Compound, Symmetry, Case, Method, Remark, Result
PtNi2Al3 intermetallic, P-3m1, -, EAM (force field), -, V/N 13.6 Å^3/atom
ordered Sc0.75Al0.25N, Pmmm, "Pb dopant on a Sc site (PbSc) (site 2 of 2), substitution level 1/12", hybrid DFT (HSE06), -, calculated max. energy gap near EF 1.587 eV; calculated electronic gap between occupied and empty levels 0.000 eV
Co6Pd2FeNi intermetallic, Amm2, -, hybrid DFT (HSE06), -, net spin moment 1.59 μB per atom
MoLi2NaO3F3, R3, -, vdW-DF3-opt1, -, bulk modulus 58 GPa
GaNi2GeO6, R3, "Fe dopant on a Ga site (FeGa), substitution level 1/4", DFT-PBEsol, -, average DOS within approximately ±0.4 eV of the Fermi level 0.347 states/eV per atom; spin polarisation in the vicinity of the Fermi level 30.24 %; total spin magnetic moment of the cell 16.74 μ_B; largest on-site spin moment 3.750 μ_B
AlGaNP, Pmn2_1, "Mn dopant on an Al site (MnAl), Mn doping level: 25%", DFT (LDA), "doubtful: the moment doesn't fit the electron count, so bands are partly filled on this k-mesh", total spin magnetic moment of the cell 3.594 μ_B; largest on-site spin moment 3.036 μ_B
MoPt6Pd intermetallic, P4/mmm, "Cu dopant on a Pt site (CuPt) (next to 4 Pd and 8 Pt), substitution level 1/24", r2SCAN+rVV10, -, energy of substitution 0.18 eV
rubidium chromium selenide RbCrSe2, P-3m1, "(11-20) surface, d_slab = 7.6 Å", DFT (r2SCAN), -, largest on-site spin moment 3.281 μ_B
TiGeO4, P2_12_12, -, hybrid DFT (HSE06), -, calculated max. energy gap near EF 3.860 eV; calculated electronic gap between occupied and empty levels 3.860 eV
Hf3Ir2CuAl3 intermetallic, P-62m, -, hybrid DFT (HSE06), doubtful, average DOS within approximately ±0.2 eV of the Fermi level 0.140 states/eV per atom
pyrite-type PbO2, Pa-3, "(110) surface, d_slab = 7.6 Å", HSE12s, -, electron affinity χ 7.22 eV
manganese cobalt germanide Mn2CoGe, F-43m, "Re dopant on a Ge site (ReGe), substitution level 1/8", DFT-PBEsol, doubtful, average DOS within approximately ±0.4 eV of the Fermi level 0.755 states/eV per atom; spin polarisation in the vicinity of the Fermi level 53.48 %; total spin magnetic moment of the cell 26.94 μ_B; largest on-site spin moment 3.068 μ_B
ordered HfAs0.5P0.5, P6_3/mmc, "(11-20) surface, d_slab = 3.7 Å", DFT (r2SCAN), -, WF 4.64 eV
Ca2Au8Sn intermetallic, P-1, -, hybrid DFT (HSE06), -, average DOS within approximately ±0.4 eV of the Fermi level 0.282 states/eV per atom
zirconium molybdenum nitride ZrMoN2, P31m, -, DFT-PBEsol, -, Voigt–Reuss–Hill shear modulus 156.1 GPa; Young's modulus (Voigt–Reuss–Hill average) 395.5 GPa; C11 458.9 GPa; C12 203.6 GPa; C13 156.3 GPa; C33 602.3 GPa
Sn4Si3C, Cm, -, DFT-PBEsol, -, average DOS within approximately ±0.4 eV of the Fermi level 0.151 states/eV per atom
Al3Ga4N5P2, Cm, "Ge dopant on a Ga site (GeGa) (site 3 of 4), substitution level 1/8", hybrid DFT (HSE06), -, energy of substitution 2.24 eV
ScPdSn intermetallic, P-62c, -, rMS-RPBEl, doubtful, average DOS within approximately ±0.4 eV of the Fermi level 0.398 states/eV per atom
HfIn2Cl2Br4, C2/m, -, DFT (r2SCAN), -, calculated band gap Eg 2.91 eV
Ti6Ir7Al16, Fm-3m, "Mn substituting for Ir (site 1 of 2), 1 in 7", vdW-DF-cx, doubtful: it includes the strain energy of another functional's geometry, energy of substitution 2.41 eV
Sr3BaSb2O, I4mm, -, HISS, -, calculated Eg^dir 1.605 eV
lanthanum aluminum silicide La2AlSi2, P4/mbm, -, DFT (r2SCAN), -, unit-cell edge length a 7.132 Å; cell length c 4.647 Å
aluminum titanium carbide Al4Ti3C6, R-3m, -, hybrid DFT (HSE06), -, bulk modulus 215 GPa
thallium lead hafnium sulfide Tl2PbHfS4, C2/c, "neutral Hf on the Pb site (HfPb), pure-element reservoirs, 32-atom supercell", DFT-PBEsol, doubtful, ΔEf -0.61 eV
Al3Ga4P4As3, Imm2, "neutral As on the Al site (AsAl) (site 1 of 3), 28-atom simulation cell", DFT (r2SCAN), -, mean radial displacement of the defect's first coordination shell (positive outward) 0.123 Å; maximum atomic displacement in the host lattice 0.124 Å
hafnium osmium phosphide HfOsP, P31m, -, DFT (r2SCAN), -, unit-cell edge length a 6.384 Å; cell length c 3.825 Å
AlZr3C2 MAX phase, -, -, v2-sregTM, -, average DOS within approximately ±0.4 eV of the Fermi level 0.293 states/eV per atom
Hf4Mn intermetallic, I4/m, "neutral C at an interstitial site (C(i)), 25-atom simulation cell", WC, -, average DOS within approximately ±0.4 eV of the Fermi level 0.962 states/eV per atom
iron titanium silicide Fe4TiSi3, P4/mmm, "Sb dopant on a Si site (SbSi) (site 3 of 3), substitution level 1/12", OFR2, -, calculated electronic gap between occupied and empty levels 0.000 eV
Ba3Ga2Al3 intermetallic, P6_3/mmc, "K dopant on a Ba site (KBa) (14-fold site), substitution level 1/12", DFT (r2SCAN), -, unit-cell edge length a 5.951 Å; cell length c 14.69 Å; avg. dopant–NN distance (14 neighbors) 3.568 Å; ΔV/V (per-atom volumes) -0.066 %
zinc vanadium oxide ZnV2O4, I4_1/amd, "Co dopant on a Zn site (Co(Zn)), substitution level 1/4", HSEsol, not the ground state, total spin magnetic moment of the cell 19 μ_B; largest on-site spin moment 2.613 μ_B
BaGeOsO6, P312, "(11-20) surface, 10.3 Å film", DFT-PBEsol, -, ionization potential (IP) 5.44 eV